{"formula": "3C-germanium carbide", "xc": "rSCAN", "remark": "doubtful: it includes the strain energy of another functional's geometry", "formation energy [eV per atom]": 0.32}
{"formula": "V2MnFe", "sg": "#123", "xc": "DFT (PBEsol)", "electronic density of states near the Fermi level (within about 0.2 eV) [states/eV per atom]": 0.953, "average Fermi velocity [10⁵ m/s]": 2.539, "electron spin polarization in an energy window around E_F [%]": 43.38, "maximum spin magnetic moment on a single atom [Bohr magnetons]": 0.663}
{"formula": "Fe2CoNiB2", "sg": "Pma2", "case": "+1.5% biaxial strain in the (001) plane", "xc": "DFT (PBEsol)", "largest Ni–ligand distance in the first coordination shell [Å]": 2.693, "strain along the (001) plane normal [%]": -1.153}
{"formula": "Ni5CoSi2Ge", "sg": "#38", "xc": "PET-OMat-S (machine-learned potential)", "bulk modulus K [GPa]": 190}